With HSE06, we obtain for rhombohedral Pb3MoO6 (R-3, no. 148) (on the lattice of Ca3MoO6) a computed energy band gap of 1.86 eV.
With PBEsol, we obtain for trigonal GaBP2 (P3m1, no. 156) (+1.5% biaxial strain in the (0001) plane) a lowest zone-center optical phonon frequency (negative if imaginary) of 67.79 cm-1.
With LDA, we obtain for CsCu3S2 (C2/m) (on the lattice of TlCu3S2) a computed Eg (direct) of 0.748 eV.
With PET-OMat-S (machine-learned potential), we obtain for rhombohedral Ti2PtAl3 (R-3m, no. 166) a formation enthalpy of -0.68 eV per atom.
Calculations on monoclinic La4C4S3O (Cm, no. 8) with HSE06 yield a computed energy band gap of 2.96 eV.
Calculations on MgS (P63mc) (started as P63mc) with PET-OMAD-S (machine-learned potential) yield a Debye temperature ΘD from the average sound velocity of 339.6 K.
With DD-RSH-CAM+SOC, we obtain for CsClF6 (R-3) (+1.6% biaxial strain in the (0001) plane, other dimensions held) a computed energy band gap of 7.11 eV.
Calculations on monoclinic tritin tetroxide (Sn3O4) (P21/c, no. 14) (+3.6% biaxial strain in the (100) plane) with optB86b-vdW yield a computed Eg (direct) of 2.419 eV.
With r2SCAN, we obtain for trigonal LaScNi2Sn2 (P-3m1, no. 164) (at 1 GPa) a mean atomic volume of 20.7 Å³ per atom.
With OFR2, we obtain for monoclinic Mg4TaVAs6 (Cm, no. 8) a hole effective mass (harmonic mean over directions) of 0.584 mₑ.
Calculations on orthorhombic Sc2HfPt3 (Immm, no. 71) with SevenNet-l3i5 (machine-learned potential) yield a lowest zone-center optical phonon frequency (negative if imaginary) of 45.05 cm-1.
With HSE06, we obtain for monoclinic ordered SnS0.4Se0.2Te0.4 (C2/m, no. 12) (remark: doubtful: it includes the strain energy of another functional's geometry) a formation enthalpy of -0.30 eV per atom.